First-principles data

ωB97X-D3(BJ) predicts that the vapor-phase conversion of Sn(CH3)4 and AlCl3 into Sn(CH3)3Cl and Al(CH3)Cl2 by exchange of ligands has an activation entropy at 298 K and 1 bar (from separated reactants, singlet path) of -170.8 J/(mol K) and a zero-point contribution to the activation enthalpy (from separated reactants, singlet path) of 5.0 kJ/mol.